Calculated properties

| Crystal | Symmetry | Case | Method | Remark | Result | experimental value |
|---|---|---|---|---|---|---|
| Ti-Mo compound Ti2Mo3 | - | (100) slab, ~13 Å slab cut parallel to {211} of the cubic parent structure, with Ta occupying the outermost Ti sites | GGA-PBEsol | doubtful | DOS within ~0.2 eV of EF 0.845 states/eV per atom | - |
| Cu3Ni | Pm-3m | (111) surface, 4.1 Å film | GGA-PBE | doubtful: it includes the strain energy of another functional's geometry | E_surf 1.86 J/m² | - |
| Cd3SiO5 | P4/nmm | neutral Cd vacancy (5-fold site), 36-atom cell | r²SCAN | - | calculated max. energy gap near EF 0.793 eV; calculated ε(lowest unoccupied) − ε(highest occupied) 0.000 eV | - |
| Sr2HfTiO6 (strontium hafnium titanium oxide) | P4/mmm | - | GGA-PBEsol | - | E_f -3.37 eV/atom | - |
| corundum-type In2O3 | - | (0001) surface plane, thickness t = 9.7 Å | HSE | - | calculated E_gap 2.87 eV | bulk In2O3 (corundum (α), R-3c): optical gap 3.7 eV |
| TaW3Si8 (tantalum tungsten silicide) | Fmmm | As_Si (next to 5 Si and 5 W), site fraction 1/16 | GGA-PBE | - | energy of substitution 0.88 eV | - |
| orthorhombic Ag2SO4 | Fddd | (010) surface, 8.5 Å film | GGA-PBEsol | - | E_surf 0.25 J/m² | - |
| MoSeTe | Pnma | - | PET-OMat-S+D3(BJ) (machine-learned potential) | - | Hill shear modulus 31.77 GPa; VRH Young's modulus 79.69 GPa; νH 0.254 | - |
| FeNbTe3 (iron niobium telluride) | P21/m | 2D slab, N = 2 layers | LDA | - | work function 4.94 eV | - |
| Pb2Si4C5Ge | Pm | - | revTPSS | - | calculated E_gap 0.00 eV | - |
| C2PbSi12Sn | R3m | - | SevenNet-l3i5 (machine-learned potential) | - | largest normal-mode wavenumber at the simulation cell's Brillouin-zone center 670.1 1/cm; ΔH_mix relative to SnCSi6 (R3m) and PbCSi6 (R3m) 1.751 meV/atom | - |
| RhAuPb4 | I422 | (100) surface, 10.7 Å film | LDA | - | DOS within ~0.2 eV of EF 0.544 states/eV per atom | - |
| GeSiSn2 | - | (010) slab, approximately 8 Å thick, indexed in the ordered unit cell, with C on the outermost Ge sites | GGA-PBEsol | doubtful | DOS within ~0.2 eV of EF 0.352 states/eV per atom | - |
| Pb4Se4SnTe | R3m | (11-20) surface plane, thickness t = 6.5 Å | PW91 | doubtful: it includes the strain energy of another functional's geometry | E_surf 0.41 J/m² | - |
| chalcopyrite Sb2SnZn | - | (1 1 0) surface plane, thickness t = 4.4 Å | HSEsol | - | calculated E_gap 0.97 eV | bulk Sb2SnZn (chalcopyrite, I-42d): band gap 0.4 eV (298 K) |
| Pd-Zn compound PdZn | R-3m | neutral Zn_Pd, calculated in a cell of 32 atoms | GGA-PBE | - | DOS within ~0.4 eV of EF 0.339 states/eV per atom | - |
| PdNiGe (palladium nickel germanide) | P4/nmm | (1 0 0) surface plane, thickness t = 9.1 Å | rev-vdW-DF2 | - | DOS within ~0.2 eV of EF 0.381 states/eV per atom | - |
| InGaO3 (indium gallium oxide) | P63/mmc | Sn_Ga, site fraction 1/6 | GGA-PBE | - | calculated max. energy gap near EF 0.848 eV; calculated ε(lowest unoccupied) − ε(highest occupied) 0.000 eV | undoped InGaO3 (β-Ga2O3 type, C2/m): band gap 3.3 eV (approximate) |
| CdZnSe2 (cadmium zinc selenide) | R3m | (11-20) surface plane, thickness t = 8.4 Å | r²SCAN | - | VBM depth below vacuum 6.03 eV | - |
| NbWS4 (niobium tungsten sulfide) | P-6m2 | biaxially strained by +3% in the (0001) plane | rSCAN | doubtful | DOS within ~0.4 eV of EF 0.363 states/eV per atom | - |
| Mn-Fe compound MnFe2 | Fmmm | (0 0 1) surface plane, thickness t = 11.9 Å | GGA-PBEsol | - | total magnetic moment per atom 1.73 μ_B/atom | - |
| BrClK2 | R-3m | (11-20) surface plane, thickness t = 9.0 Å | HSE06@PBE | - | VBM depth below vacuum 6.58 eV | - |
| Cd2FN | R-3m | - | GGA-PBEsol | - | mean atomic volume 14.1 Å3/atom | - |
| CCr8N3 | C222 | - | MACE-MPA-0 (machine-learned potential) | - | mean atomic volume 9.6 Å3/atom | - |